{"formula": "Cd2TeS", "sg": "P3m1", "xc": "r2SCANh", "calculated band gap [eV]": 1.0}
{"formula": "CsTa₈B₂Te₈", "sg": "#83", "xc": "r2SCAN", "bulk modulus [GPa]": 28}